First-principles data

We ran r2SCAN+rVV10 on Zr(NEtMe)4 adsorbed on hydroxylated α-Al2O3(0001), with 15.3 bridging OH per nm² (coverage 0.73 per nm², intact) and found that its Bader net charge on the adsorbed molecule or its fragments is 0.09 e and its change in vacuum level on adsorption is 0.21 eV. We ran rev-vdW-DF2 on the (101) surface of Rh2Si (Pnma, #62) (outer planes as cut: Rh/Rh/Si/Rh at depths of 0.0/0.2/0.5/0.8 Å, axes: 5.5 × 3.9 × 7.4 Å) (remark: not checked against measurements) and found that its electron work function is 5.0 eV. When a free-standing (001) film of 6 cation layers cut from tetragonal (P42/nmc) HfO2 (indexed on a 3.6 × 3.6 × 5.2 Å cell, 1×2 cell, bare) is calculated with r2SCAN+rVV10 (remark: not checked against measurements; it may have no barrier to the lower form; only metastable), the mean interplanar spacing of cation planes 1 and 2 over both film surfaces, indexed from each surface inwards is 2.625 Å, the mean interplanar spacing of cation planes 2 and 3 over both film surfaces, indexed from each surface inwards is 2.603 Å and the mean interplanar spacing of cation planes 3 and 4 over both film surfaces, indexed from each surface inwards is 2.596 Å. When the first intermediate in the aqueous cleavage of the Si-N bond of Si(NH2)3-NHSiH3 (a cluster model of silicon nitride) by HF with H3O⁺ (3 further explicit waters, etchant at 1 mol/L, its parts already together, associative path; at this point: adduct) is calculated with ωB97M-V/SMD//B3LYP-D4, the Si–N(leaving group) Wiberg bond index is 0.81, the net atomic charge of the silicon centre from intrinsic atomic orbitals is 1.79 e, the IAO partial charge of the leaving nitrogen atom is -1.17 e and the Wiberg bond index of the newly formed Si–F bond is 0.49. When the gas-phase ion-pair formation e⁻ + TeMe(vinyl) → Te(vinyl)⁻ + CH3⁺ + e⁻ is calculated with CCSD(T)//ωB97X-D3(BJ) (remark: not checked against measurements), the minimum energy thermochemically required for the reaction at 0 K is 10.07 eV. We ran B2GP-PLYP-D3(BJ)//ωB97X-D3(BJ) on the gas-phase dissociative ionization e⁻ + InMe2(iBu) → InMe(iBu)⁺ + CH3 + 2 e⁻ (remark: not checked against measurements) and found that its minimum energy thermochemically required for the reaction at 0 K is 8.14 eV. When the aqueous cleavage of the Si-O bond of Si(OSiH3)2F-OSiH3 (a cluster model of SiO2) by water (helped by HF) (3 further explicit waters, etchant at 1 mol/L, associative path) is calculated with ωB97M-V/SMD//B3LYP-D4 (remark: this method missed its lab check), the ΔG(separated reactants → reactant complex) at 25 °C is 27.2 kJ/mol, the ΔG‡(TS1) vs. separated reactants (Si–O formation, 25 °C) is 55.1 kJ/mol, the ΔG of the adduct intermediate with respect to the separate reactants at 25 °C is 46.9 kJ/mol, the ΔG(separated reactants → TS2) for Si–O bond cleavage with 3 transfers of H at 25 °C is 69.8 kJ/mol and the Gibbs free energy of the product complex relative to the separated reactants at 25 °C is 38.5 kJ/mol. When C on Ge's site next to interstitial O in diamond-cubic Ge (Fd-3m) (at the measured lattice, charge 0) is calculated with r2SCAN (remark: such values missed their lab check; one k-point can split like atoms by about 0.3 eV), the Ge 2p binding energy shift relative to defect-free bulk in the initial-state approximation (single atom 1.3 Å from the defect centre) is 0.10 eV, the initial-state Ge 2p core-level binding-energy shift relative to the perfect crystal, averaged over 2 atoms 2.4 Å from the defect center is 0.47 eV, the Ge 2p binding energy shift relative to defect-free bulk in the initial-state approximation (single atom 3.2 Å from the defect centre) is -0.17 eV, the Ge 2p binding energy shift relative to defect-free bulk in the initial-state approximation (single atom 3.3 Å from the defect centre) is 0.26 eV, the Ge 2p binding energy shift from the defect-free crystal in the initial-state approximation, for one atom 3.4 Å from the defect centre (lower value of 2 site types at this distance) is -0.03 eV and the initial-state Ge 2p core-level binding energy shift relative to the pristine crystal for an atom 3.4 Å from the defect center (higher value of 2 inequivalent site types at that distance) is 0.09 eV. When Pca2₁ Hf0.5Zr0.5O2 with 6.25% Al on cation sites, compensated by vacancies on 1.56% of O sites ((001) layer strained biaxially by -3%, random alloy modelled by a single Hf15Zr15Al2O63 SQS, no domain walls, long axis as 1 and polarization direction as 3, fluorite taken as the nonpolar reference) is calculated with r2SCAN (remark: not checked against measurements), the stiffness tensor element c11 is 429 GPa, the stiffness tensor element c22 is 413 GPa, the stiffness tensor element c33 is 440 GPa, the stiffness tensor element c23 is 164 GPa, the stiffness tensor element c13 is 127 GPa and the stiffness tensor element c12 is 203 GPa. We ran DD-RSH-CAM on W on Cd's site in wurtzite CdS (P63mc) (remark: a charge may not be stable) and found that its q_max (stable charge states) is 4 e. When a surface O atom (bonded to 2 Ga, and to Al of the adsorbate; 0.4 Å below the adsorbate-free surface's top heavy atom) beside intact adsorbed AlMe2(OiPr) on bare a-InGaZnO4 surface (0.86 nm⁻² coverage) is calculated with r2SCAN on r2SCAN+rVV10 geometries (remark: one small patch, and a learned potential made the glass), the atoms-in-molecules (AIM) charge on O in the ground state is -1.37 e and the Bader atomic charge q(O) in the core-hole final state, hole charge counted is -0.83 e. We ran r2SCAN+rVV10 on wurtzite Al0.67Sc0.33N with La on 16.7% of the cation sites (stress-free, one quasi-random Al24Sc16La8N48 cell, uniform polarization reversal through the layered hexagonal structure) (remark: this method missed its lab check; real films switch at far lower fields) and found that its ideal coercive field from the steepest point of the switching energy profile, forward is 25.2 MV/cm and its intrinsic coercive field from the maximum slope of the switching path, backward is 25.8 MV/cm.